Computed values

At the SevenNet-0 (machine-learned potential) level, MgSnO3 [Cmcm] shows a formation energy of -1.99 eV/atom. At the r2SCAN+D4 level, ordered CuIn₀.₅Al₀.₅O₂ [#10] (remark: doubtful: it includes the strain energy of another functional's geometry) shows a formation energy of -1.80 eV/atom. According to optB88-vdW, TaTe₂ [#166] has a formation energy of -0.29 eV/atom. According to DFT-PBEsol, Hf₃Ge₄ [#63] has a formation energy of -0.58 eV/atom.